Q: What does DFT-PBEsol give for Ag2HgSnSe4 (space group I-42m)?
A: The heat of formation is -0.2 eV atom⁻¹.

Task: estimate the rVV10 result for ordered Sb2Se0.5Te2.5 (space group R-3m).
Answer: heat of formation -0.2 eV atom⁻¹

Q: What does DFT (LDA) give for In2Te (space group C2/m) (-1.5% biaxial strain in the (001) plane)?
A: The electronic density of states near the Fermi level (within about 0.2 eV) is 0.360 states/eV per atom.

Task: estimate the DFT-PBEsol result for strontium hafnate (space group Cmcm) (-1% biaxial strain in the (001) plane).
Answer: lowest optical phonon frequency at Γ (imaginary shown as negative) -79.38 cm-1, mean high-frequency relative permittivity 4.485 and n_avg (long-wavelength limit, mean over directions) 2.118

Task: estimate the DFT-HSE06 result for TiIr2Al (space group I4/mmm).
Answer: bulk modulus B_0 260 GPa

Task: estimate the r2SCAN+D4 result for CdMgZnSSe2 (space group Cc).
Answer: directional harmonic mean hole mass ⟨1/m_h*⟩⁻¹ 0.412 m0 and E_mix (ref. CdZn2SSe2 and CdMg2SSe2, both Imm2) 5.484 meV per atom

Task: estimate the DFT-PBEsol result for ordered CaHf0.5Zr0.5Sb0.5P1.5 (space group Pm) (-1% biaxial strain in the (001) plane).
Answer: electronic density of states near the Fermi level (within about 0.2 eV) 0.204 states/eV per atom, ΔE vs. the undeformed cell 1.780 meV per atom and average of the two in-plane principal stresses (tension taken as positive) -1.279 GPa

Task: estimate the SCAN+rVV10 result for delafossite LaCuO2 (space group R-3m) (+1.2% biaxial strain in the (0001) plane).
Answer: ΔE vs. the undeformed cell 2.612 meV per atom and average of the two in-plane principal stresses (tension taken as positive) 2.029 GPa

Task: estimate the DD-PBE0 result for RbMgSb (space group P4/nmm).
Answer: calculated energy gap 1.8 eV

Task: estimate the DFT-r2SCAN result for K3VS2Se2 (space group Cmm2).
Answer: heat of formation -1.2 eV atom⁻¹

Q: What does DFT-PBEsol give for Ge3Se4O2 (space group P1)?
A: The effective mass of electrons is 0.33 m0.

Task: estimate the DFT-r2SCAN result for elpasolite cesium sodium yttrium fluoride (space group Fm-3m).
Answer: lattice thermal conductivity (κ_xx + κ_yy + κ_zz)/3 at 300 K 1.100 W/mK and orientation-averaged phonon thermal conductivity at 300 K for isotopically pure material 1.100 W/mK

Task: estimate the DFT-r2SCAN result for Ta5V (space group Cmmm).
Answer: mean atomic volume 17 Å³ per atom

Task: estimate the PET-OMat-S (machine-learned potential) result for Ga3AlNAs3 (space group Pmm2).
Answer: mean atomic volume 20 Å³ per atom

Task: estimate the DFT-PBEsol result for Na4HF3 (space group Pm-3m) (remark: without LO-TO splitting).
Answer: ω_max(Γ) 784 cm-1

Task: estimate the MS1 result for Ru2Si (space group Fm-3m) (at 8 GPa).
Answer: mean atomic volume 14 Å³ per atom